Calculated properties

[DFT (r2SCAN)] Cl₆MnSnTl₂(112̄0) surface in R3̄, 11.1 Å film (remark: not the ground state): largest local spin magnetic moment μ_spin = 4.473 μB
[DFT (r2SCAN)] Ge₃Mg₄SnSr₂ in P4̄m2, neutral Ge vacancy (5-fold site), 30-atom cell, from the pure elements: formation energy E_f = 2.27 eV